crystal	symmetry	system	theory	largest displacement magnitude among host-lattice atoms [Å]
Pd<sub>2</sub>S<sub>3</sub>	Pmmn	neutral H interstitial (H<sub>i</sub>), 30-atom cell	r²SCAN+D3(BJ)	0.083
Mg<sub>8</sub>LaZn<sub>4</sub>	I4/mmm	neutral H interstitial (H<sub>i</sub>), 52-atom cell	DFT (r2SCAN)	0.070
Ag2IrF6	P-31m	neutral O interstitial, 27-atom cell	DFT (r2SCAN)	2.304
LaZnF<sub>5</sub>	C2/c	neutral O interstitial (O<sub>i</sub>), 28-atom cell	DFT (r2SCAN)	1.337